Calculations on a neutral Ga antisite on the As site (site 4 of 4) in Ga3B5N4As4 (space group Cm, No. 8) (supercell size: 32 atoms) with LDA yield a density of electronic states g(E) within roughly 0.4 eV on either side of the Fermi level of 0.068 states/eV per atom.
With HSE06, we obtain for a neutral Zn-on-La antisite in LaNi3Zn2 (space group P6/mmm) (36-atom cell) a density of electronic states g(E) within roughly 0.4 eV on either side of the Fermi level of 0.327 states/eV per atom.
With HSEsol, we obtain for HfIrGa5 (space group P4/mmm, No. 123) a density of electronic states g(E) within roughly 0.4 eV on either side of the Fermi level of 0.286 states/eV per atom.
Calculations on Nb4Pd5 (space group I4/mmm, No. 139) with OFR2 yield a density of electronic states g(E) within roughly 0.4 eV on either side of the Fermi level of 0.844 states/eV per atom.
Calculations on an Al dopant on a Si site in TiNb2Si2 (space group P4/mbm, No. 127) (1 in every 12 substituted) with r²SCAN yield a density of electronic states g(E) within roughly 0.4 eV on either side of the Fermi level of 0.305 states/eV per atom.
With r2SCAN+SOC, we obtain for a S dopant on a Se site in Ni3In2Se2 (space group R-3m, No. 166) (1 in every 8 substituted) a density of electronic states g(E) within roughly 0.4 eV on either side of the Fermi level of 0.467 states/eV per atom.
Calculations on a neutral Ce vacancy defect in CeMo2CSi2 (space group P4/mmm, No. 123) (supercell size: 24 atoms) with HSE06 yield a density of electronic states g(E) within roughly 0.4 eV on either side of the Fermi level of 0.412 states/eV per atom.
With HSE06, we obtain for Ta2VRu5 (space group Pbam) a density of electronic states g(E) within roughly 0.4 eV on either side of the Fermi level of 0.316 states/eV per atom.
Calculations on neutral H at an interstitial site in SrW4O12 (space group Im-3m, No. 229) (supercell size: 34 atoms) with PBEsol (remark: doubtful: the cell's symmetry or starting geometry may have kept it from a lower structure) yield a density of electronic states g(E) within roughly 0.4 eV on either side of the Fermi level of 0.206 states/eV per atom.
With r2SCAN+SOC, we obtain for a neutral As antisite on the Sb site in Zr10CrSb4As (space group C2, No. 5) (supercell size: 32 atoms) a density of electronic states g(E) within roughly 0.4 eV on either side of the Fermi level of 0.779 states/eV per atom.
With LDA (VWN), we obtain for TiAuIn2 (space group P4/mmm, No. 123) a density of electronic states g(E) within roughly 0.4 eV on either side of the Fermi level of 0.565 states/eV per atom.
With r²SCAN, we obtain for Na substituting for Si in Co2AlSi2 (space group P-3m1) (25% Na) a density of electronic states g(E) within roughly 0.4 eV on either side of the Fermi level of 0.601 states/eV per atom.